First-principles data

crystal, case, functional, remark, "vertical trap level above E_V of InP, charge state 0 → -1 [eV]", E_relax after vertical transition (0 → -1) [eV], "vertical trap level above E_V of InP, charge state -1 → 0 [eV]", E_relax after vertical transition (-1 → 0) [eV], "mass-weighted atomic displacement on charge capture or emission, ΔQ (0/-1) [amu^½ Å]"
P vacancy near the HfO2/In-terminated InP(001) interface, "4.9 Å into the InP from interface 2, the lower cation-terminated (001) face of InP against HfO2, at a site bonded to 4 In", DFT-HSE06, one site in one model; a metastable level; this method missed its lab check; includes rebonding, 1.27, 0.55, 0.31, 0.41, 7.3